Q: What does r2SCAN meta-GGA give for MgNbNiIr (space group F-43m)?
A: The average atomic basin volume of magnesium from Bader analysis is 4.9 Å³, the average atomic basin volume of niobium from Bader analysis is 13.7 Å³, the average atomic basin volume of nickel from Bader analysis is 15.4 Å³ and the average atomic basin volume of iridium from Bader analysis is 25.6 Å³.

Q: What does HSE06 hybrid DFT give for Sr4Mn2O7 (space group P21/c)?
A: The computed minimum direct energy gap is 3.67 eV.

Q: What does r²SCAN+rVV10 give for orthorhombic C10H10CoI (space group #63)?
A: The CBM effective mass is 1.50 m_e.

Q: What does r²SCAN+rVV10 give for monoclinic PrRb3Sm2Te6 (space group #12)?
A: The me*[010] is 0.42 m_e, the electron effective mass me* along the a direction is 0.42 m_e and the out-of-plane (⊥ ab) electron effective mass m* is 0.72 m_e.